Calculated properties

* Zr₃Pd₄As₄ in No. 6, n-type carriers: HSE06 + spin-orbit coupling Seebeck coefficient at 300 K (doping 1e+18 per cm³) -3 μV/K, Seebeck coefficient at 300 K (doping 1e+19 per cm³) -3 μV/K, Seebeck coefficient at 300 K (doping 1e+20 per cm³) -4 μV/K, Seebeck coefficient at 300 K (doping 1e+21 per cm³) -12 μV/K
* Ag2AsPSe4 in P1, holes: r2SCAN + spin-orbit coupling Seebeck coefficient at 300 K (doping 1e+18 per cm³) 643 μV/K, Seebeck coefficient at 300 K (doping 1e+19 per cm³) 446 μV/K, Seebeck coefficient at 300 K (doping 1e+20 per cm³) 256 μV/K, Seebeck coefficient at 300 K (doping 1e+21 per cm³) 97 μV/K
* LaBiO₄ in No. 15, n-type carriers: r2SCAN + spin-orbit coupling Seebeck coefficient at 300 K (doping 1e+18 per cm³) -390 μV/K, Seebeck coefficient at 300 K (doping 1e+19 per cm³) -201 μV/K, Seebeck coefficient at 300 K (doping 1e+20 per cm³) -65 μV/K
* Ag₂HgSnTe₂S₂ in No. 5, mobile holes (h⁺): HSE06 + spin-orbit coupling Seebeck coefficient at 300 K (doping 1e+18 per cm³) 398 μV/K, Seebeck coefficient at 300 K (doping 1e+19 per cm³) 224 μV/K, Seebeck coefficient at 300 K (doping 1e+20 per cm³) 119 μV/K, Seebeck coefficient at 300 K (doping 1e+21 per cm³) 62 μV/K